Computed values

With HSE06 hybrid DFT, we obtain for an O vacancy near the interface of monoclinic ZrO2(001) on amorphous SiO2 (0.5 Å into the monoclinic ZrO2 from interface 2, at a site bonded to 1 Si + 2 Zr) (remark: one site in one model; a metastable level; a nearby site is lower; a lower state of another sort isn't counted; this method missed its lab check; includes rebonding) an ε$_{vert}$(+1→+2) − E$_{VBM}$(monoclinic ZrO$_{2}$) of 3.38 eV, an E$_{relax}$ after vertical transition (+1 → +2) of 1.35 eV and a mass-weighted distortion ΔQ (+2/+1) of 5.4 amu^½ Å.